Simulation summary

HgCd2ZnO4 (Pc) / r²SCAN / incompressibility: 113 GPa
CaLaAlTiO6 (Pc) / r²SCAN / incompressibility: 198 GPa
beta-Mg3As2 (P-3m1) / r²SCAN / incompressibility: 59 GPa
Y3Zr2Sn2Sb (I4/mmm) / r²SCAN / incompressibility: 71 GPa